Computed values

DFT (r2SCAN) run on tetragonal (P42/nmc) ZrO2 with Sr on 3.12% of the cation sites and compensating vacancies on 1.56% of the O sites, clamped to the polar phase's (001) plane at -3% biaxial strain, in its own lowest orientation, one quasi-random Zr31SrO63 cell (remark: the same calculation in r2SCAN+rVV10 missed its lab check) finished: total energy difference with respect to the Pca2_1 ferroelectric film = -5.6 meV per formula unit
DFT (LDA) run on non-polar orthorhombic (Pbcn) HfO2, clamped to the polar phase's (001) plane at +2% biaxial strain, in its own lowest orientation (remark: not checked against measurements) finished: total energy difference with respect to the Pca2_1 ferroelectric film = 169.2 meV per formula unit
DFT (LDA) run on polar orthorhombic (Pca21) ZrO2, clamped to the polar phase's (111) plane at -2% biaxial strain, in its own lowest orientation (remark: not checked against measurements) finished: total energy difference with respect to the Pca2_1 ferroelectric film = -0.3 meV per formula unit
DFT (PBEsol) run on antipolar orthorhombic Pbca HfO2 with a strontium cation fraction of 3.12% and a compensating oxygen-vacancy concentration of 1.56% of O sites, clamped to the polar phase's (001) plane at 0% biaxial strain, in its own lowest orientation, one quasi-random Hf31SrO63 cell (remark: not checked against measurements) finished: total energy difference with respect to the Pca2_1 ferroelectric film = -15.1 meV per formula unit
DFT (PBEsol) run on polar orthorhombic (Pca21) Hf0.5Zr0.5O2 with Ga on 6.25% of the cation sites and compensating vacancies on 1.56% of the O sites, clamped to the polar phase's (111) plane at -1% biaxial strain, in its own lowest orientation, one quasi-random Hf15Zr15Ga2O63 cell (remark: not checked against measurements) finished: total energy difference with respect to the Pca2_1 ferroelectric film = 0.0 meV per formula unit
DFT (r2SCAN) run on titanium-doped tetragonal-phase ZrO2 (P42/nmc), doping level 6.25% of cation sites, clamped to the polar phase's (111) plane at +1% biaxial strain, in its own lowest orientation, one quasi-random Zr30Ti2O64 cell (remark: the same calculation in r2SCAN+rVV10 missed its lab check) finished: total energy difference with respect to the Pca2_1 ferroelectric film = 15.7 meV per formula unit
r²SCAN+rVV10 run on Ca-doped monoclinic HfO2 (P21/c) with Ca on 3.12% of cation sites and charge-compensating vacancies on 1.56% of O sites, clamped to the polar phase's (001) plane at +1% biaxial strain, in its own lowest orientation, one quasi-random Hf31CaO63 cell (remark: not checked against measurements) finished: total energy difference with respect to the Pca2_1 ferroelectric film = -36.5 meV per formula unit
DFT (LDA) run on polar Pca2₁ phase of ZrO2 with 6.25 cat.% Y and compensating vacancies on 1.56% of O sites, clamped to the polar phase's (111) plane at -1% biaxial strain, in its own lowest orientation, one quasi-random Zr30Y2O63 cell (remark: not checked against measurements) finished: total energy difference with respect to the Pca2_1 ferroelectric film = -0.3 meV per formula unit
HSE06 on r²SCAN+rVV10 geometries run on antipolar orthorhombic Pbca Hf0.5Zr0.5O2 with an aluminum cation fraction of 6.25% and a compensating oxygen-vacancy concentration of 1.56% of O sites, clamped to the polar phase's (001) plane at -2% biaxial strain, in its own lowest orientation, one quasi-random Hf15Zr15Al2O63 cell (remark: not checked against measurements) finished: total energy difference with respect to the Pca2_1 ferroelectric film = -22.0 meV per formula unit
DFT (r2SCAN) run on monoclinic HfO2, space group P21/c, with Si substituted on 6.25% of the cation sublattice, clamped to the polar phase's (111) plane at +1% biaxial strain, in its own lowest orientation, one quasi-random Hf30Si2O64 cell (remark: not checked against measurements; the monoclinic phase is strongly distorted) finished: total energy difference with respect to the Pca2_1 ferroelectric film = -4.9 meV per formula unit
DFT (r2SCAN) run on antipolar orthorhombic (Pbca) Hf0.5Zr0.5O2 doped with 6.25 cat.% Ti, clamped to the polar phase's (001) plane at -2% biaxial strain, in its own lowest orientation, one quasi-random Hf15Zr15Ti2O64 cell (remark: not checked against measurements) finished: total energy difference with respect to the Pca2_1 ferroelectric film = -31.2 meV per formula unit
r²SCAN+rVV10 run on polar orthorhombic (Pca21) HfO2 with Ba on 3.12% of the cation sites and compensating vacancies on 1.56% of the O sites, clamped to the polar phase's (111) plane at 0% biaxial strain, in its own lowest orientation, one quasi-random Hf31BaO63 cell (remark: not checked against measurements) finished: total energy difference with respect to the Pca2_1 ferroelectric film = 0.0 meV per formula unit
DFT (LDA) run on barium-doped tetragonal ZrO2 (space group P42/nmc) with Ba on 3.12% of its cation sites and compensating vacancies on 1.56% of its O sites, clamped to the polar phase's (111) plane at 0% biaxial strain, in its own lowest orientation, one quasi-random Zr31BaO63 cell (remark: the same calculation in r2SCAN+rVV10 missed its lab check) finished: total energy difference with respect to the Pca2_1 ferroelectric film = 12.3 meV per formula unit
DFT (r2SCAN) run on tetragonal (P42/nmc) Hf0.5Zr0.5O2 with Sc on 6.25% of the cation sites and compensating vacancies on 1.56% of the O sites, clamped to the polar phase's (111) plane at +1% biaxial strain, in its own lowest orientation, one quasi-random Hf15Zr15Sc2O63 cell (remark: the same calculation in r2SCAN+rVV10 missed its lab check) finished: total energy difference with respect to the Pca2_1 ferroelectric film = 34.3 meV per formula unit
DFT (r2SCAN) run on monoclinic (P21/c) ZrO2 with Ge on 6.25% of the cation sites, clamped to the polar phase's (001) plane at -3% biaxial strain, in its own lowest orientation, one quasi-random Zr30Ge2O64 cell (remark: not checked against measurements) finished: total energy difference with respect to the Pca2_1 ferroelectric film = -52.0 meV per formula unit
DFT (r2SCAN) run on scandium-doped tetragonal ZrO2 (space group P42/nmc) with Sc on 6.25% of its cation sites and compensating vacancies on 1.56% of its O sites, clamped to the polar phase's (111) plane at -2% biaxial strain, in its own lowest orientation, one quasi-random Zr30Sc2O63 cell (remark: the same calculation in r2SCAN+rVV10 missed its lab check) finished: total energy difference with respect to the Pca2_1 ferroelectric film = -8.5 meV per formula unit